Simulation summary

a (001) superlattice of rock-salt MgO and BeO, 5 and 1 cation planes in turn, stress-free by HSE06 on r²SCAN+rVV10 geometries (remark: not checked against measurements) => energy with respect to 0.833 rock-salt MgO + 0.167 wurtzite BeO 197.7 meV per formula unit